Calculated properties

- tetragonal Y₄Co₃Ga₁₆ (001) surface [P4/mmm, no. 123]: RPBE adsorption energy of whole CO2 in RPBE -0.79 eV
- hexagonal LiCu₂Sn (11-20) surface [P6₃/mmc, no. 194]: RPBE adsorption energy of whole CO2 in RPBE -0.25 eV
- hexagonal CoNb₃S₆ (0001) surface [P6₃22, no. 182]: RPBE adsorption energy of whole CO2 in RPBE -0.15 eV
- orthorhombic Sr₃Bi₅ (011) surface [Fdd2, no. 43]: RPBE adsorption energy of whole CO2 in RPBE -0.75 eV
- orthorhombic Y₂AlGe (001) surface [Amm2, no. 38]: RPBE adsorption energy of whole CO2 in RPBE -1.75 eV
- hexagonal LaGaBi₂ (30-31) surface [P6/mmm, no. 191]: RPBE adsorption energy of whole CO2 in RPBE -0.77 eV
- GaGeSb [P-3m1], (01-11) surface: RPBE adsorption energy of whole CO2 in RPBE -0.12 eV
- tetragonal CeZnGe₂ (105) surface [I4/mmm, no. 139]: RPBE adsorption energy of whole CO2 in RPBE -0.71 eV
- tetragonal ZrCuGe₂ (112) surface [P4/nmm, no. 129]: RPBE adsorption energy of whole CO2 in RPBE -0.15 eV
- orthorhombic KSn₃As₃ (001) surface [Pnma, no. 62]: RPBE adsorption energy of whole CO2 in RPBE -0.14 eV